Relaxed structures from a DFT study of the aqueous cleavage of the Si-Si bond of Si(SiH3)F2-SiH3 (a cluster model of silicon) by OH⁻; 2 further explicit waters

They can include metastable forms and fragments. Learned potentials proposed many of the starting structures.

The reactants' complex (2 F, 11 H, 3 O and 3 Si atoms, charge -1, singlet), relaxed in B3LYP-D4 in a continuum of water:
19
pbc="F F F"
F 0.019 1.697 0.193
Si 1.27 0.792 -0.333
F 2.426 1.914 -0.598
Si 0.75 -0.132 -2.438
Si 2.047 -0.583 1.419
O -1.833 -1.212 0.436
O -1.31 0.163 2.562
O -2.601 0.707 -1.119
H 0.105 0.901 -3.286
H -0.132 -1.312 -2.29
H 2.037 -0.549 -3.054
H 2.084 0.191 2.685
H 3.424 -1.005 1.055
H 1.187 -1.78 1.561
H -2.576 -1.805 0.617
H -1.525 -0.392 1.725
H -1.015 1.017 2.216
H -2.046 1.452 -0.847
H -2.311 -0.063 -0.504

The products' complex (2 F, 11 H, 3 O and 3 Si atoms, charge -1, singlet), relaxed in B3LYP-D4 in a continuum of water:
19
pbc="F F F"
F 2.563 0.29 -1.505
Si 1.457 0.26 -0.118
F 0.377 0.196 1.213
Si 0.464 2.189 -1.024
Si -2.77 -0.021 0.536
O 2.757 0.388 0.944
O 0.951 -1.29 -0.571
O 0.056 -3.245 1.124
H -0.167 1.9 -2.345
H -0.588 2.828 -0.183
H 1.49 3.243 -1.285
H -2.529 1.126 1.441
H -4.226 -0.101 0.246
H -2.042 0.164 -0.74
H 0.363 -2.522 0.525
H 3.607 0.453 0.487
H 1.402 -1.625 -1.36
H -2.35 -1.285 1.187
H -0.815 -2.948 1.429

An intermediate (2 F, 11 H, 3 O and 3 Si atoms, charge -1, singlet), relaxed in B3LYP-D4 in a continuum of water:
19
pbc="F F F"
F 0.806 -0.259 2.422
Si -0.125 0.035 0.95
F -1.085 0.309 -0.539
Si 1.81 0.974 -0.017
Si -1.741 1.322 2.085
O 0.553 -2.657 -1.706
O -0.424 -0.362 -3.071
O -0.387 -1.632 0.744
H 2.232 2.192 0.737
H 2.958 0.022 0.058
H 1.679 1.382 -1.445
H -3.117 0.792 1.85
H -1.556 1.408 3.562
H -1.744 2.725 1.574
H 0.282 -1.927 -2.302
H -0.677 -0.038 -2.177
H 0.293 0.227 -3.351
H 0.014 -2.155 1.455
H 0.228 -2.358 -0.829

An intermediate (2 F, 11 H, 3 O and 3 Si atoms, charge -1, singlet), relaxed in B3LYP-D4 in a continuum of water:
19
pbc="F F F"
F 2.282 -0.576 1.737
Si 1.336 0.652 1.269
F 1.65 1.771 2.397
Si 1.968 1.442 -0.836
Si -1.984 0.899 -1.127
O -0.2 0.173 1.416
O -0.135 -2.235 -1.031
O -0.508 -2.596 1.756
H 1.118 2.606 -1.183
H 1.792 0.362 -1.835
H 3.393 1.858 -0.789
H -1.594 0.702 -2.584
H -2.187 2.405 -1.153
H -3.437 0.465 -1.22
H -0.481 -1.615 1.791
H -0.516 -1.337 -1.065
H -0.258 -2.49 -0.091
H -0.818 0.346 0.57
H -1.422 -2.83 1.979
